formula & symmetry & case & method & computed energy band gap [eV] \\
\hline
Li2ZrWO6 & R3 & - & PBE & 3.2 \\
antifluorite dirubidium selenide & Fm-3m, #225 & +2.4% biaxial strain in the (110) plane & PBE+D3(BJ) & 1.9 \\